Calculated properties

At the DFT (PBEsol) level, AuCo4Al5 (space group Cm) shows an average DOS within approximately ±0.2 eV of the Fermi level of 0.798 states/eV per atom, a DOS spin polarization near E_F of -23.73 % and a largest local magnetic moment (spin contribution) of 0.568 μB. According to r2SCAN meta-GGA, MnP-type PtSi (+3% biaxial strain in the (001) plane) has an average DOS within approximately ±0.2 eV of the Fermi level of 0.231 states/eV per atom.